Crystal; Space group; System; Functional; Largest atomic shift in the host crystal [Å]
Au5Ag4In3; Cm; neutral In vacancy (next to 3 Ag, 3 Au and 6 In), 36-atom cell; r²SCAN; 0.413
WMoSSe3; R3m; neutral S interstitial, 24-atom cell; r²SCAN+D3(BJ); 1.476
HfAuAg; I4mm; neutral hydrogen in an interstitial position, periodic cell with 27 atoms; r²SCAN; 0.265
LaHfNO2; I212121; neutral nitrogen vacancy, periodic cell with 30 atoms; r²SCAN; 0.204
Zn6S5Se; C222; neutral native selenium interstitial, periodic cell with 24 atoms; HSE06; 1.119
In6NP5; P3m1; neutral O interstitial, 36-atom cell; r²SCAN; 0.634
Ni7Sn8; P2/m; neutral native tin interstitial, periodic cell with 30 atoms; r²SCAN; 2.252
Sn4S5; I4/m; neutral hydrogen in an interstitial position, periodic cell with 36 atoms; r²SCAN; 0.168
HfNb5C4; P-1; neutral Hf interstitial, 30-atom cell; r²SCAN; 2.464
InGaZnO4; R3m; neutral N interstitial, 28-atom cell; r²SCAN; 0.698
Fr2NbF6; P-3m1; neutral native francium interstitial, periodic cell with 27 atoms; GGA-PBEsol; 1.151
ordered Cs0.5Rb0.5InO; Cm; neutral hydrogen in an interstitial position, periodic cell with 36 atoms; r²SCAN; 0.098